Simulation summary

At the GGA-PBE level, a RuRhCo2(110) slab (P4/mmm) (d_slab = 3.7 Å) shows a mean distance to the closest neighbouring atom of 2.457 angstrom, a film thickness (nucleus to nucleus) of 1.971 angstrom and a minimum interatomic distance of 2.443 angstrom.

According to GGA-PBEsol, a TiGeSi(110) slab (F222) (d_slab = 8.4 Å) has a mean distance to the closest neighbouring atom of 2.527 angstrom, a film thickness (nucleus to nucleus) of 7.483 angstrom and a minimum interatomic distance of 2.487 angstrom.

According to GGA-PBEsol, a slab cut parallel to the (110) plane of aluminium nitride (thickness ≈ 9 Å, In substituted for the outermost Al) has a mean distance to the closest neighbouring atom of 2.003 angstrom, a thickness between the outermost atoms of 7.758 angstrom and a distance from a substituted site to the nearest host atom in the film of 2.050 angstrom.

According to r²SCAN+D3(BJ), an ultrathin sheet of In3Ga3S2Se4 (Cm) (1-layer slab) has a mean distance to the closest neighbouring atom of 2.472 angstrom, a thickness between the outermost atoms of 5.469 angstrom, a lattice constant a of 3.815 angstrom and a cell length b of 19.89 angstrom.

At the r2SCAN meta-GGA level, a hafnium(IV) oxide(010) slab (Pca2_1) (d_slab = 10.0 Å) shows a mean distance to the closest neighbouring atom of 2.046 angstrom, a film thickness (nucleus to nucleus) of 9.195 angstrom and a minimum interatomic distance of 1.956 angstrom.

At the GGA-PBEsol level, a GaBSb2(11-20) slab (R3m) (d_slab = 4.0 Å) shows a mean distance to the closest neighbouring atom of 2.305 angstrom, a film thickness (nucleus to nucleus) of 2.952 angstrom and a minimum interatomic distance of 2.188 angstrom.

At the GGA-PBE level, a WSiC2(11-20) slab (P6_3mc) (d_slab = 7.8 Å) shows a mean distance to the closest neighbouring atom of 1.902 angstrom, a film thickness (nucleus to nucleus) of 6.423 angstrom and a minimum interatomic distance of 1.810 angstrom.

According to GGA-PBE, a cubic boron nitride(110) slab (d_slab = 6.4 Å) has a mean distance to the closest neighbouring atom of 1.512 angstrom, a film thickness (nucleus to nucleus) of 5.130 angstrom and a minimum interatomic distance of 1.459 angstrom.